Simulation summary

Formula & Theory & Remark & log10 k$_{des}$(200 °C) in s⁻¹ & log10 k$_{des}$(300 °C) in s⁻¹ & log10 k$_{des}$(400 °C) in s⁻¹ \\
\hline
HBr adsorbed on Mo(111) & detailed balance with unit sticking on r2SCAN+rVV10//rev-vdW-DF2 & the same calculation in rev-vdW-DF2 missed its lab check on binding energies & 9.5 & 10.3 & 10.9 \\